{"compound": "hexagonal GaYO3", "space_group": "P6_3cm, no. 185", "system": "(11-20) surface plane", "method": "DFT-r2SCAN", "valence band maximum below the vacuum level [eV]": 6.08}
{"compound": "monoclinic MgSrB2O5", "space_group": "P2_1, no. 4", "method": "r2SCAN+U, scaled to measurement", "Mn²⁺ luminescence energy from r2SCAN+U [eV]": 1.88}
{"compound": "B3 BeSe", "method": "r2SCAN+rVV10", "shear modulus μ [GPa]": 57, "E [GPa]": 139}
{"compound": "orthorhombic CuGePS", "space_group": "Pca2_1, no. 29", "method": "DFT-r2SCAN", "average volume per atom [Å³/atom]": 18.7}
{"compound": "cubic InZnBaLiF6", "space_group": "F-43m, no. 216", "method": "G₀W₀@r2SCAN (with r2SCAN's spin-orbit coupling added)", "calculated G0W0+SOC direct band gap [eV]": 6.69, "calculated G0W0+SOC direct–fundamental gap difference [eV]": 0.35}
{"compound": "rhombohedral In2ScSe4", "space_group": "R-3m, no. 166", "method": "vdW-DF-cx", "enthalpy of formation [eV atom⁻¹]": -0.84}
{"compound": "monoclinic NaSiSe2", "space_group": "C2/m, no. 12", "method": "DFT-r2SCAN", "enthalpy of formation [eV atom⁻¹]": -0.89}
{"compound": "cubic In2Ge2O7", "space_group": "Fd-3m, no. 227", "method": "the study of doping limits (r2SCAN+rVV10, against HSE06's band edges)", "Fermi-level limit for hole doping, measured upward from the top of the valence band [eV]": 1.42, "n-type Fermi-level limit below EC [eV]": -0.93}
{"compound": "hexagonal InY3As2Te2", "space_group": "P6_3/mmc, no. 194", "method": "DFT-r2SCAN", "Wulff-averaged surface energy [J/m²]": 0.31, "Wulff area fraction of the main facet family [%]": 71, "flatness of the Wulff polyhedron": 5.17, "elongation of the equilibrium morphology": 1, "formation energy at a particle size of 5 nm [eV atom⁻¹]": -1.360}
{"compound": "Sc17TaMo2TcO36", "space_group": "P1", "method": "DFT-r2SCAN", "shear modulus μ [GPa]": 80, "E [GPa]": 210}
{"compound": "ThMn12-type Fe12Y", "method": "DFT-r2SCAN", "shear modulus μ [GPa]": 67, "E [GPa]": 174}
{"compound": "LiAgIn2Se4", "space_group": "P2/m", "method": "DFT-HSE06", "calculated min. direct gap [eV]": 0.34, "calculated band gap with SOC [eV]": 0.32}
{"compound": "orthorhombic RuSbTe", "space_group": "Pnma, no. 62", "system": "(111) surface plane", "method": "DFT-r2SCAN", "remark": "perhaps lowered by a distortion", "surface formation energy [J/m²]": 0.65}
{"compound": "Tl2WO4", "space_group": "C2221", "method": "r2SCAN+rVV10", "bulk modulus B0 [GPa]": 25}
{"compound": "orthorhombic Y7RbTe20", "space_group": "C222_1, no. 20", "method": "r2SCAN+rVV10", "density ρ [g/cm3]": 6.06, "energy relative to competing phases [meV per atom]": 19, "atomisation energy per atom [eV atom⁻¹]": 4.05}
{"compound": "tetragonal NiScBN", "space_group": "P4/nmm, no. 129", "method": "DFT-r2SCAN", "total magnetic moment per atom [Bohr magnetons per atom]": 0.00}
{"compound": "HgBiAs", "space_group": "P3m1", "method": "r2SCAN+rVV10", "enthalpy of formation [eV atom⁻¹]": 0.05}
{"compound": "CsScSe2", "space_group": "C2/c", "method": "DFT-HSE06", "total magnetic moment per atom [Bohr magnetons per atom]": 0.00}
{"compound": "MoSb2O8", "space_group": "P-1", "method": "DFT-r2SCAN", "total magnetic moment per atom [Bohr magnetons per atom]": 0.00}
{"compound": "HfTi2Hg4", "space_group": "I4mm", "method": "DFT-r2SCAN", "remark": "the magnetic order is undecided", "highest magnetic moment on any atom [Bohr magnetons]": 1.04, "magnetization [T]": 0.00, "absolute DOS spin polarization at EF [%]": 4, "energy change from FM to the most stable non-FM ordering [meV per magnetic atom]": -4}
{"compound": "PbCu4Co6Mn2O16", "space_group": "C2/m", "method": "r2SCAN+U", "total magnetic moment per atom [Bohr magnetons per atom]": 0.00}
{"compound": "Ca3BiCuTi3O12", "space_group": "P1", "method": "DFT-r2SCAN", "calculated E_gap [eV]": 1.02}
{"compound": "orthorhombic Y5Ge4", "space_group": "Cmce, no. 64", "method": "DFT-r2SCAN", "shear modulus μ [GPa]": 29, "E [GPa]": 76}
{"compound": "tetragonal AgIO4", "space_group": "I4_1/a, no. 88", "measured": "band gap = 1.69 eV (direct)", "method": "DFT-HSE06", "calculated min. direct gap [eV]": 2.02, "calculated band gap with SOC [eV]": 1.67}